Computed values

Crystal & Space group & System & Functional & Result \\
\hline
ordered MgS0.5Se0.5 & P-4m2, tetragonal & - & CHGNet 0.3.0 (machine-learned potential) & average volume per atom 25.1 Å³/atom \\
BaSrTi2O6 & Amm2 & +1.2% biaxial strain in the (001) plane & GGA-PBEsol & a-axis lattice constant 7.932 Å; b-axis lattice constant 5.646 Å; unit-cell parameter c 5.556 Å; crystal density 5.562 g/cm³; average nearest-neighbor distance 2.062 Å; shortest O nearest-neighbour distance 1.879 Å \\